Simulation summary

crystal & space group & functional & result \\
\hline
Mg2CoIrAs2 & Ibam, No. 72 & r2SCAN & nearest neighbours (Co–As) 2.40 Å; nearest neighbours (Ir–As) 2.57 Å; nearest neighbours (Mg–As) 2.69 Å \\
BaRhF5 & P2_12_12_1, No. 19 & r2SCAN & nearest neighbours (Rh–F) 1.95 Å; nearest neighbours (Ba–F) 2.69 Å \\
NiPdO3 & R-3, No. 148 & r2SCAN+U & nearest neighbours (Ni–O) 1.99 Å; nearest neighbours (Pd–O) 2.00 Å \\
Hf4ZnPN2 & P-6m2 & r2SCAN & nearest neighbours (Hf–N) 2.24 Å; nearest neighbours (Hf–P) 2.60 Å; nearest neighbours (Hf–Zn) 2.90 Å \\
Ag3F4 & I4/mmm, No. 139 & r2SCAN & nearest neighbours (Ag–F) 2.30 Å \\
In2ZrF6 & P-3m1, No. 164 & r2SCAN+rVV10 & nearest neighbours (Zr–F) 2.01 Å; nearest neighbours (In–F) 2.29 Å \\
Al2O3 & Pbcn & r2SCAN & nearest neighbours (Al–O) 1.85 Å \\
C7H7IN2O & C2/c, No. 15 & r2SCAN+rVV10 & nearest neighbours (H–N) 1.02 Å; nearest neighbours (C–H) 1.08 Å; nearest neighbours (C–O) 1.24 Å; nearest neighbours (C–C) 1.39 Å; nearest neighbours (C–I) 2.10 Å \\
Mg2RuIrP2 & Ibam & r2SCAN & nearest neighbours (Ru–P) 2.37 Å; nearest neighbours (Ir–P) 2.45 Å; nearest neighbours (Mg–P) 2.60 Å \\
YSi & P2_1/m, No. 11 & r2SCAN & nearest neighbours (Si–Si) 2.48 Å; nearest neighbours (Y–Si) 2.95 Å \\
La2Pd6AlB & R-3m & r2SCAN & nearest neighbours (Pd–B) 2.10 Å; nearest neighbours (Pd–Al) 2.56 Å; nearest neighbours (La–Pd) 3.01 Å \\
Ba2NiSbN & P4/mmm, No. 123 & r2SCAN+rVV10 & nearest neighbours (Ni–N) 1.76 Å; nearest neighbours (Ba–N) 3.01 Å; nearest neighbours (Ba–Sb) 3.49 Å \\
TaFeZn & R-3m & r2SCAN & nearest neighbours (Fe–Fe) 2.37 Å; nearest neighbours (Zn–Zn) 2.44 Å; nearest neighbours (Fe–Zn) 2.47 Å; nearest neighbours (Ta–Fe) 2.80 Å \\
Ba2La3Ti2Nb2O15 & P-3c1, No. 165 & r2SCAN+U & nearest neighbours (Nb–O) 1.87 Å; nearest neighbours (Ti–O) 2.00 Å; nearest neighbours (La–O) 2.49 Å; nearest neighbours (Ba–O) 2.68 Å \\
Sr2LaF7 & P3m1, No. 156 & r2SCAN & nearest neighbours (La–F) 2.38 Å; nearest neighbours (Sr–F) 2.41 Å; nearest neighbours (F–F) 2.45 Å \\
La2Mg3Co2 & C2/m & r2SCAN & nearest neighbours (Co–Co) 2.22 Å; nearest neighbours (Mg–Co) 2.88 Å; nearest neighbours (La–Co) 2.99 Å \\
Sr7Al3N2 & Cmmm & r2SCAN & nearest neighbours (Sr–N) 2.45 Å; nearest neighbours (Al–Al) 3.00 Å; nearest neighbours (Sr–Al) 3.42 Å \\
Y4Mg3Co & P4/mmm, No. 123 & r2SCAN & nearest neighbours (Y–Co) 2.97 Å; nearest neighbours (Y–Mg) 3.31 Å \\
BaSnI4 & C2/m, No. 12 & r2SCAN+rVV10 & nearest neighbours (Sn–I) 3.17 Å; nearest neighbours (Ba–I) 3.40 Å \\
La2Zn17 & R-3m, No. 166 & r2SCAN & nearest neighbours (Zn–Zn) 2.58 Å; nearest neighbours (La–Zn) 3.15 Å \\
CaYbI4 & P2/m, No. 10 & r2SCAN+rVV10 & nearest neighbours (Yb–I) 3.11 Å; nearest neighbours (Ca–I) 3.12 Å \\
CaTi3(BO3)4 & C2, No. 5 & r2SCAN+U & nearest neighbours (B–O) 1.35 Å; nearest neighbours (Ti–O) 1.90 Å; nearest neighbours (Ca–O) 2.36 Å \\
Hf2ZrFeIr2Al3 & Cm, No. 8 & r2SCAN & nearest neighbours (Fe–Al) 2.45 Å; nearest neighbours (Ir–Al) 2.68 Å; nearest neighbours (Hf–Ir) 2.75 Å; nearest neighbours (Zr–Ir) 2.78 Å \\
Cs2Pb(CO3)2 & R-3m, No. 166 & r2SCAN & nearest neighbours (C–O) 1.29 Å; nearest neighbours (Pb–O) 2.54 Å; nearest neighbours (Cs–O) 3.07 Å \\
La4Al2O9 & P21/c & r2SCAN & nearest neighbours (Al–O) 1.74 Å; nearest neighbours (La–O) 2.34 Å \\
Sc3RhN & Cmcm, No. 63 & r2SCAN & nearest neighbours (Sc–N) 2.21 Å; nearest neighbours (Sc–Rh) 2.72 Å \\
Zn3Ga7 & C2/m, No. 12 & r2SCAN & nearest neighbours (Zn–Zn) 2.52 Å; nearest neighbours (Ga–Ga) 2.60 Å; nearest neighbours (Zn–Ga) 2.61 Å \\
TaZnGa2 & I-4m2, No. 119 & r2SCAN & nearest neighbours (Ta–Ga) 2.64 Å; nearest neighbours (Zn–Ga) 2.64 Å \\
Sc4IrAl12 & Im-3m, No. 229 & r2SCAN & nearest neighbours (Ir–Al) 2.41 Å; nearest neighbours (Al–Al) 2.74 Å; nearest neighbours (Sc–Al) 2.96 Å \\
ZrTeSe & P63mc & r2SCAN+rVV10 & nearest neighbours (Zr–Se) 2.69 Å; nearest neighbours (Zr–Te) 2.91 Å \\
Li7W5O16 & P1, No. 1 & r2SCAN+U & nearest neighbours (W–O) 1.76 Å; nearest neighbours (Li–O) 1.83 Å \\
Rh7Bi & Fm-3m & r2SCAN & nearest neighbours (Rh–Bi) 2.76 Å; nearest neighbours (Rh–Rh) 2.76 Å \\